First-principles data

A Si atom (bonded to 3 O at 1.63 to 1.65 Å and 1 Si at 2.53 Å; 1.3 Å from the defect's centre; 4.6 Å into the amorphous SiO2 from the interface) at an O vacancy (charge 0; 5.6 Å into the amorphous SiO2 from the interface) in a stack of SiO$_2$/Si(001) (model 3) was studied in PBEsol ΔSCF on HSE06 geometries (remark: atoms' shifts narrowly missed their lab check; one small model of the interface; the frozen core made Si's shifts 12% too large in test molecules; includes this model's interface dipole), where its core-level Si 2p binding-energy shift (relative to the mean line inside the Si without the defect) equals 3.27 eV, its initial-state part of the Si 2p shift (relative to the mean line inside the Si without the defect) equals 1.62 eV and its final-state (screening) part of the Si 2p shift (relative to the mean line inside the Si without the defect) equals 1.65 eV.
Within PBEsol ΔSCF on HSE06 geometries, a Si atom (bonded to 4 C at 1.87 to 1.95 Å; 3.0 Å from the defect's centre; 3.8 Å into the 4H-SiC from the interface) at a Si vacancy (charge -1; spin moment 1 μB; 2.2 Å into the 4H-SiC from the interface) in a stack of heterostructure of SiO$_2$ on 4H-SiC with (11$\bar{2}$0) substrate orientation (remark: atoms' shifts narrowly missed their lab check; one small model of the interface; the mean of any spin-split line; includes a wider rearrangement of the stack; atoms move off their sites; the frozen core made Si's shifts 12% too large in test molecules) is found to have a core-level Si 2p binding-energy shift (relative to the mean line inside the 4H-SiC without the defect) of -0.31 eV.